Computed values

TiVO₃ (space group R3c) was studied in r2SCAN (remark: not the ground state), where its magnetic moment per atom equals 0.60 μ_B/atom.

Within r2SCAN, CoRhO₄ (space group P2/m) is found to have a magnetic moment per atom of 0.29 μ_B/atom.

Within PBEsol, MnRuNiAl (space group F-43m) (+2.25% uniaxial strain along [001], other dimensions held) is found to have a magnetic moment per atom of 0.99 μ_B/atom.

Mn₂PtGe (space group P4/mmm) was studied in HSE06, where its magnetic moment per atom equals 2.14 μ_B/atom.

Rb₂MnCl₄Br₂ (space group I4/mmm) (on the lattice of K2MnCl4Br2) was studied in MN15-L, where its magnetic moment per atom equals 0.33 μ_B/atom.

Within r2SCAN, Ba₂ErBiO₆ (space group Fm-3m) (on the lattice of Ba2ErSbO6) is found to have a magnetic moment per atom of 0.30 μ_B/atom.

Within HSE06, AlB2-type CrB₂ is found to have a magnetic moment per atom of 0.77 μ_B/atom.

CrAu₅ (space group Pmmm) was studied in PBEsol (remark: doubtful: it relaxed to a cell whose proportions differ from the given one's by over 8%), where its magnetic moment per atom equals 0.00 μ_B/atom.

Mn₂C (space group I4/mcm) was studied in AM05, where its magnetic moment per atom equals 0.30 μ_B/atom.

CuMg₂As₂O₈ (space group P-1) was studied in PBEsol+SOC, where its magnetic moment per atom equals 0.08 μ_B/atom.

Ni₄N (space group Pm-3m) was studied in LAK, where its magnetic moment per atom equals 0.44 μ_B/atom.

CaMnSn (space group P4/nmm) was studied in optPBE-vdW, where its magnetic moment per atom equals 0.00 μ_B/atom.

Within rSCAN, NbCoPb (space group F-43m) (on the lattice of NbIrPb) is found to have a magnetic moment per atom of 0.00 μ_B/atom.

Within PBEsol+SOC, Fe2Ga2S5 (space group P-3m1) (+2.4% uniaxial strain along [11-20]) (remark: not the ground state) is found to have a magnetic moment per atom of 0.82 μ_B/atom.

Within rSCAN, Cu₂SnGeO₆ (space group Pmm2) (remark: not the ground state) is found to have a magnetic moment per atom of 0.20 μ_B/atom.

YFe₂Ge₂ (space group I4/mmm) was studied in PBEsol, where its magnetic moment per atom equals 0.26 μ_B/atom.